reactant complex of the gas-phase reaction Si(CH3)3(N(CH3)2) + SiH3OH → Si(CH3)3(OSiH3) + HN(CH3)2, singlet; second reactant: a molecular model of a lone silanol, in its smallest model; surface modeled: silica
functional: ωB97X-D3(BJ)
entropy at 298 K and 1 bar relative to the separated reactants: -156.0 J/(mol K)
total Hirshfeld charge on the first reactant's atoms: 0.14 e

tantalum mononitride [No. 187], freestanding 1.88-nm-thick (0001)-oriented thin film, 13 atomic layers thick, Ta-terminated top and bottom, current in the [1$\bar{1}$00] direction at 300 K
functional: PBEsol on rescaled r²SCAN geometries
remark: not checked against measurements; functionals differ widely on its moments
ballistic conductance per width: 8.78 G₀/nm
ballistic conductance per cross-sectional area: 0.364 ×10¹⁵ S/m²
ratio to the bulk's ballistic conductance per area: 7.86
ratio to the bulk's conductivity (at the same constant relaxation time): 7.28

amorphous In-Ga oxide (In:Ga = 1:1), In atom (bonded to 5 O at 2.07 to 2.30 Å), defect-free, quenched sample 1
functional: DFT-r2SCAN
remark: such values missed their lab check, which had only other elements; a learned potential made the glass
quadrupole coupling C_Q of ¹¹⁵In: -205 MHz
field-gradient asymmetry η: 0.89

silicon, Cr$_{i}$, defect charge +1, spin moment 5 μ$_B$, concentration 1·10²⁰ cm⁻³, neglecting scattering by free electrons and holes
functional: PBEsol (partly with r²SCAN force constants) + T-matrix and Boltzmann transport
remark: the same calculation in r2SCAN missed its lab check on dopants that give free carriers; leaves out scattering by the defect's spin or reorientation
lattice thermal conductivity at 200 K: 114 W/(m K)
lattice thermal conductivity at 400 K: 57.2 W/(m K)
lattice thermal conductivity at 600 K: 39.0 W/(m K)